Simulation summary

underdense amorphous InGaZnO₄ of density 5.24 g/cm³, O atom (bonded to 2 In and 2 Ga; to 2 In and 1 Ga without the defect; 3.18 Å from the defect) at interstitial H (charge -1; as a hydroxyl; nearest metals Ga at 2.4 Å, Zn at 2.8 Å, In at 2.9 Å, Ga at 3.0 Å and Ga at 3.2 Å) by LAK on r2SCAN geometries (remark: such values missed their lab check; a learned potential made the glass; it may ionize in a larger cell; metals trap two of the electrons, and in HSE06 such forms are almost never as stable as charge +1; includes a lasting rearrangement of the glass) → ¹⁷O quadrupole coupling C_Q (eQV_zz/h) 2.95 MHz